Within r²SCAN on HSE06 geometries, strontium replacing hafnium (SrHf) in HfO2 (space group Pca2_1, no. 29) (charge -1, spin 1/2, about C1 symmetry, nucleus: O with 1 O at 2.07 Å and 4 Hf at 2.18 to 2.32 Å, 2.07 Å from the atom with the most spin) (remark: this charge is never the stable one; the electron may be partly the host's own; in a test radical the isotropic part was over 25% off the all-electron value) is found to have an isotropic ¹⁷O hyperfine coupling a of -88.1 MHz and an axial ¹⁷O hyperfine coupling b (A∥ = a + 2b) of -57.9 MHz. Within PBEsol on HSE06 geometries, Ga on Zr's site next to Hf on Zr's site in monoclinic ZrO2 (space group P21/c) (charge 0, spin 1/2, about C1 symmetry, nucleus: O with 3 Zr at 2.03 to 2.18 Å, 2.93 Å from the atom with the most spin) (remark: a lower, rearranged state exists) is found to have an isotropic ¹⁷O hyperfine coupling a of -2.73 MHz, an axial ¹⁷O hyperfine coupling b (A∥ = a + 2b) of -7.04 MHz, a quadrupole coupling eQVzz/h of ¹⁷O of -1.03 MHz and a net spin on the atom (in its Voronoi cell) of 0.044 electrons. Within DD-PBE0 on HSE06 geometries, the zirconium-germanium pair (ZrAl–GeAl) in corundum (Al2O3) (charge -1, spin 1/2, about C3 symmetry, nucleus: O with 2 Al at 1.78 to 1.79 Å and 1 Zr at 2.02 Å, 2.63 Å from the atom with the most spin, mean of 3 alike) is found to have an isotropic ¹⁷O hyperfine coupling a of 0.68 MHz, an axial ¹⁷O hyperfine coupling b (A∥ = a + 2b) of -2.51 MHz, a quadrupole coupling eQVzz/h of ¹⁷O of -3.66 MHz and a net spin on the atom (in its Voronoi cell) of 0.018 electrons.